DFT results

## gaseous SnH2(NMe2)⁺, cation of: (dimethylamido)dihydridotin
ωB97M-V//ωB97X-D3(BJ) results
spin degeneracy of the electronic ground state: 1

## gaseous Rh(acnac)3, acnac: 4-methylamino-3-penten-2-onato
ωB97M-V//PBE0-D3(BJ) results
ground-spin-state multiplicity: 1